With HISS, we obtain for the point defect Va(P) in zinc-blende gallium phosphide (net spin 0 μB at charge +1 and 1 μB at charge 0) (remark: one charge is never the lowest (negative U); one vibration describes it poorly; such values missed their lab check) a HR factor, q = +1, starting at the q = 0 geometry of 50, an accepting-mode phonon energy ħΩ for charge state +1, along the +1/0 configuration coordinate of 10 meV, a HR factor, q = 0, starting at the q = +1 geometry of 35, an accepting-mode phonon energy ħΩ for charge state 0, along the +1/0 configuration coordinate of 10 meV, an emission linewidth at 0 K for electron capture by the +1 charge state of 0.11 eV and a full width at half maximum of the emission band at 0 K for hole capture at charge 0 of 0.15 eV. With DD-r2SCAN, we obtain for the point defect Va(Ge) in alpha-quartz germanium dioxide (net spin 0 μB at charge 0 and 1 μB at charge -1, in a metastable form at charge 0) (remark: a lower electronic state was found; it has rearranged away from the named sites; one charge is never the lowest (negative U); one vibration describes it poorly; from an extrapolated curve; such values missed their lab check) a HR factor, q = -1, starting at the q = 0 geometry of 98. Calculations on a vacancy of Y in cubic Y2O3 (Ia-3) (on the Y site with 6 O neighbours at a mean 2.28 Å, net spin 0 μB at charge -1 and 1 μB at charge -2, in a metastable form at charge -2) with r²SCAN (remark: one charge is never the lowest (negative U); one vibration describes it poorly; from an extrapolated curve; such values missed their lab check) yield a HR factor, q = -1, starting at the q = -2 geometry of 11 and a HR factor, q = -2, starting at the q = -1 geometry of 110. Calculations on the (H(i) + Ti(Hf)) complex in m-hafnium oxide (net spin 1 μB at charge 0 and 0 μB at charge -1, in a metastable form at charge 0) with DD-r2SCAN (remark: one charge is never the lowest (negative U); a lower electronic state was found; one vibration describes it poorly; such values missed their lab check) yield a HR factor, q = 0, starting at the q = -1 geometry of 35, an accepting-mode phonon energy ħΩ for charge state 0, along the 0/-1 configuration coordinate of 100 meV, a HR factor, q = -1, starting at the q = 0 geometry of 32 and an accepting-mode phonon energy ħΩ for charge state -1, along the 0/-1 configuration coordinate of 79 meV. Calculations on the point defect C(Si) in beta-silicon nitride (net spin 0 μB at charge -2 and 1 μB at charge -3) with DD-r2SCAN (remark: one charge is never the lowest (negative U); one vibration describes it poorly; from an extrapolated curve; such values missed their lab check) yield a HR factor, q = -3, starting at the q = -2 geometry of 57. With DD-r2SCAN, we obtain for the point defect S(O) in monoclinic gallium oxide (on the O site with 3 Ga neighbours at a mean 1.91 Å, net spin 0 μB at charge +4 and 1 μB at charge +3, in a metastable form at charge +4) (remark: it has rearranged away from the named sites; the same atoms are lower as another defect; a lower electronic state was found; one charge is never the lowest (negative U); one vibration describes it poorly; such values missed their lab check) a HR factor, q = +4, starting at the q = +3 geometry of 48, an accepting-mode phonon energy ħΩ for charge state +4, along the +4/+3 configuration coordinate of 70 meV and an accepting-mode phonon energy ħΩ for charge state +3, along the +4/+3 configuration coordinate of 31 meV. Calculations on the point defect Rh(i) in cubic gallium arsenide (net spin 1 μB at charge 0 and 0 μB at charge -1) with r²SCAN (remark: one vibration describes it poorly; such values missed their lab check) yield a HR factor, q = 0, starting at the q = -1 geometry of 32, an accepting-mode phonon energy ħΩ for charge state 0, along the 0/-1 configuration coordinate of 8 meV, a HR factor, q = -1, starting at the q = 0 geometry of 44 and an accepting-mode phonon energy ħΩ for charge state -1, along the 0/-1 configuration coordinate of 9 meV. Calculations on the (Va(Si) + Zr(Si)) complex in quartz (silica) (#154) (net spin 0 μB at charge -2 and 1 μB at charge -3, in a metastable form at charge -2) with r²SCAN (remark: it has rearranged away from the named sites; the same atoms are lower as another defect; a lower electronic state was found; one charge is never the lowest (negative U); an unsure charge correction; one vibration describes it poorly; such values missed their lab check) yield a HR factor, q = -2, starting at the q = -3 geometry of 32, an accepting-mode phonon energy ħΩ for charge state -2, along the -2/-3 configuration coordinate of 43 meV, a HR factor, q = -3, starting at the q = -2 geometry of 270 and an accepting-mode phonon energy ħΩ for charge state -3, along the -2/-3 configuration coordinate of 15 meV. Calculations on the point defect Va(Zn) in zinc-blende ZnSe (net spin 0 μB at charge 0 and 1 μB at charge -1, in a metastable form at charge -1) with HISS (remark: one vibration describes it poorly; from an extrapolated curve; such values missed their lab check) yield a HR factor, q = 0, starting at the q = -1 geometry of 51. With DD-r2SCAN, we obtain for the (F(i) + Si(C)) complex in 4H-silicon carbide (on the hexagonal site of C, net spin 0 μB at charge +1 and 1 μB at charge 0, in a metastable form at charge +1) (remark: one charge is never the lowest (negative U); one vibration describes it poorly; from an extrapolated curve; such values missed their lab check) a HR factor, q = 0, starting at the q = +1 geometry of 53. Calculations on Si on Al's site next to interstitial H in alpha-Al2O3 (R-3c) (net spin 0 μB at charge +2 and 1 μB at charge +1) with r²SCAN (remark: it has rearranged away from the named sites; one charge is never the lowest (negative U); the pair isn't bound at some charges; one vibration describes it poorly; such values missed their lab check) yield a HR factor, q = +2, starting at the q = +1 geometry of 26, an accepting-mode phonon energy ħΩ for charge state +2, along the +2/+1 configuration coordinate of 165 meV and an accepting-mode phonon energy ħΩ for charge state +1, along the +2/+1 configuration coordinate of 74 meV. Calculations on the (H(i) + N(O)) complex in cubic indium oxide (net spin 1 μB at charge +3 and 0 μB at charge +2, in a metastable form at charge +3) with r²SCAN (remark: it has rearranged away from the named sites; one charge is never the lowest (negative U); the pair isn't bound at some charges; one vibration describes it poorly; one charge would lose its carrier to a band; from an extrapolated curve; such values missed their lab check) yield a HR factor, q = +3, starting at the q = +2 geometry of 35. Calculations on P on O's site in wurtzite ZnO (P63mc) (net spin 1 μB at charge +4 and 0 μB at charge +3) with r²SCAN (remark: it has rearranged away from the named sites; one charge is never the lowest (negative U); the same atoms are lower as another defect; an unsure charge correction; one vibration describes it poorly; one charge would lose its carrier to a band; such values missed their lab check) yield a HR factor, q = +4, starting at the q = +3 geometry of 65, an accepting-mode phonon energy ħΩ for charge state +4, along the +4/+3 configuration coordinate of 11 meV, a HR factor, q = +3, starting at the q = +4 geometry of 45, an accepting-mode phonon energy ħΩ for charge state +3, along the +4/+3 configuration coordinate of 17 meV and an emission linewidth at 0 K for electron capture by the +4 charge state of 0.29 eV. Calculations on the point defect C(Al) in wurtzite aluminum nitride (net spin 1 μB at charge +2 and 0 μB at charge +1) with r²SCAN (remark: one vibration describes it poorly; one charge would lose its carrier to a band; from an extrapolated curve; such values missed their lab check) yield a HR factor, q = +2, starting at the q = +1 geometry of 36. Calculations on the (Ge(Ga) + F(N)) complex in alpha-gallium nitride (net spin 0 μB at charge +3 and 1 μB at charge +2) with DD-r2SCAN (remark: one charge is never the lowest (negative U); the pair isn't bound at some charges; one vibration describes it poorly; such values missed their lab check) yield a HR factor, q = +3, starting at the q = +2 geometry of 39, an accepting-mode phonon energy ħΩ for charge state +3, along the +3/+2 configuration coordinate of 35 meV and an accepting-mode phonon energy ħΩ for charge state +2, along the +3/+2 configuration coordinate of 33 meV. Calculations on interstitial N in HfZrO4 (Pc) (net spin 0 μB at charge +3 and 1 μB at charge +2, in a metastable form at charge +2) with r²SCAN (remark: one vibration describes it poorly; from an extrapolated curve; such values missed their lab check) yield a HR factor, q = +2, starting at the q = +3 geometry of 110. With r²SCAN, we obtain for the point defect O(As) in zinc-blende aluminum arsenide (net spin 1 μB at charge 0 and 0 μB at charge -1) (remark: one vibration describes it poorly; such values missed their lab check) a HR factor, q = 0, starting at the q = -1 geometry of 56, an accepting-mode phonon energy ħΩ for charge state 0, along the 0/-1 configuration coordinate of 15 meV, a HR factor, q = -1, starting at the q = 0 geometry of 28, an accepting-mode phonon energy ħΩ for charge state -1, along the 0/-1 configuration coordinate of 22 meV and a full width at half maximum of the emission band at 0 K for hole capture at charge -1 of 0.22 eV. Calculations on the point defect Va(Ti) in rutile (titanium dioxide) (net spin 2 μB at charge 0 and 1 μB at charge -1) with r²SCAN (remark: one charge is never the lowest (negative U); one vibration describes it poorly; depends on the cell's size; from an extrapolated curve; such values missed their lab check) yield a HR factor, q = 0, starting at the q = -1 geometry of 53. Calculations on the point defect Ir(Zr) in monoclinic zirconia (net spin 0 μB at charge -1 and 1 μB at charge -2) with DD-r2SCAN (remark: a lower electronic state was found; one charge is never the lowest (negative U); one vibration describes it poorly; such values missed their lab check) yield a HR factor, q = -1, starting at the q = -2 geometry of 110, an accepting-mode phonon energy ħΩ for charge state -1, along the -1/-2 configuration coordinate of 26 meV and an accepting-mode phonon energy ħΩ for charge state -2, along the -1/-2 configuration coordinate of 17 meV. Calculations on the point defect Va(Si) in zircon (ZrSiO4) (net spin 1 μB at charge -1 and 0 μB at charge -2, in a metastable form at charge -2) with HISS (remark: one charge is never the lowest (negative U); one vibration describes it poorly; such values missed their lab check) yield a HR factor, q = -1, starting at the q = -2 geometry of 91, an accepting-mode phonon energy ħΩ for charge state -1, along the -1/-2 configuration coordinate of 24 meV, a HR factor, q = -2, starting at the q = -1 geometry of 56, an accepting-mode phonon energy ħΩ for charge state -2, along the -1/-2 configuration coordinate of 29 meV, an emission linewidth at 0 K for electron capture by the -1 charge state of 0.48 eV and a full width at half maximum of the emission band at 0 K for hole capture at charge -2 of 0.55 eV. With r²SCAN, we obtain for Au on Si's site next to interstitial Si in diamond cubic Si (Fd-3m) (net spin 1 μB at charge 0 and 0 μB at charge -1, in a metastable form at charge 0) (remark: it has rearranged away from the named sites; one charge is never the lowest (negative U); one vibration describes it poorly; from an extrapolated curve; such values missed their lab check) a HR factor, q = 0, starting at the q = -1 geometry of 38. With r²SCAN, we obtain for the point defect Va(O) in wurtzite beryllium oxide (net spin 1 μB at charge -3 and 0 μB at charge -4, in a metastable form at charge -3) (remark: one charge is never the lowest (negative U); the same atoms are lower as another defect; an unsure charge correction; one vibration describes it poorly; such values missed their lab check) a HR factor, q = -3, starting at the q = -4 geometry of 23, an accepting-mode phonon energy ħΩ for charge state -3, along the -3/-4 configuration coordinate of 75 meV, a HR factor, q = -4, starting at the q = -3 geometry of 19 and an accepting-mode phonon energy ħΩ for charge state -4, along the -3/-4 configuration coordinate of 61 meV. With HISS, we obtain for the point defect P(i) in cubic indium phosphide (#216) (net spin 0 μB at charge +1 and 1 μB at charge 0) (remark: a lower electronic state was found; one vibration describes it poorly; from an extrapolated curve; such values missed their lab check) a HR factor, q = 0, starting at the q = +1 geometry of 85.